Computed values

1. I4/mmm RbAgO(110) on C2/c Ta2O5(100), fit 2: r2SCAN+rVV10 with HSE06 band edges valence-band offset (RbAgO minus Ta₂O₅) 0.343 eV, conduction-band offset (RbAgO minus Ta₂O₅) -1.46 eV
2. tetragonal MnF₂ (100)/monoclinic Nb₂O₅ (001) heterojunction: r2SCAN+rVV10 with HSE06 band edges valence-band offset (MnF₂ minus Nb₂O₅) 0.894 eV, conduction-band offset (MnF₂ minus Nb₂O₅) 1.60 eV
3. hexagonal perovskite Ba₅Nb₄O₁₅ (0001)/hexagonal GaN (112̄0) heterojunction: r2SCAN+rVV10 with HSE06 band edges valence-band offset (Ba₅Nb₄O₁₅ minus GaN) -1.77 eV, conduction-band offset (Ba₅Nb₄O₁₅ minus GaN) -0.871 eV
4. Fd-3m MgAl2O4(111) on C2/c Ta2O5(100): r2SCAN+rVV10 with HSE06 band edges valence-band offset (MgAl₂O₄ minus Ta₂O₅) 0.0408 eV, conduction-band offset (MgAl₂O₄ minus Ta₂O₅) 2.62 eV
5. orthorhombic Sr₃P₄ (100)/sulvanite-type Cu₃TaTe₄ (110) heterojunction: r2SCAN+rVV10 with HSE06 band edges valence-band offset (Sr₃P₄ minus Cu₃TaTe₄) 0.0985 eV, conduction-band offset (Sr₃P₄ minus Cu₃TaTe₄) -0.0335 eV
6. F-43m SiGe(110) on Ibam SiS2(100), fit 2: r2SCAN+rVV10 with HSE06 band edges valence-band offset (SiGe minus SiS₂) 2.49 eV, conduction-band offset (SiGe minus SiS₂) -0.375 eV
7. P-6m2 InSe(0001) on I4/mmm Ba2ZrS4(001): r2SCAN+rVV10 with HSE06 band edges valence-band offset (InSe minus Ba₂ZrS₄) -0.428 eV, conduction-band offset (InSe minus Ba₂ZrS₄) -0.689 eV
8. orthorhombic SrH₂ (100)/cubic CuBr (110) heterojunction: r2SCAN+rVV10 with HSE06 band edges valence-band offset (SrH₂ minus CuBr) -0.445 eV, conduction-band offset (SrH₂ minus CuBr) 1.58 eV
9. tetragonal KN₃ (112)/orthorhombic Bi₂GeO₅ (110) heterojunction: r2SCAN+rVV10 with HSE06 band edges valence-band offset (KN₃ minus Bi₂GeO₅) 0.447 eV, conduction-band offset (KN₃ minus Bi₂GeO₅) 2.44 eV
10. orthorhombic CaNb₂O₄ (010)/hexagonal MoSe₂ (0001) heterojunction: r2SCAN+rVV10 with HSE06 band edges valence-band offset (CaNb₂O₄ minus MoSe₂) 1.18 eV, conduction-band offset (CaNb₂O₄ minus MoSe₂) 1.87 eV
11. cubic BeSe (110)/α-CdP₂ (110) heterojunction, fit 2: r2SCAN+rVV10 with HSE06 band edges valence-band offset (BeSe minus CdP₂) -0.984 eV, conduction-band offset (BeSe minus CdP₂) 0.234 eV
12. hexagonal CdS (112̄0)/triclinic Te₃SeO₈ (001) heterojunction: r2SCAN+rVV10 with HSE06 band edges valence-band offset (CdS minus Te₃SeO₈) 0.932 eV, conduction-band offset (CdS minus Te₃SeO₈) -0.793 eV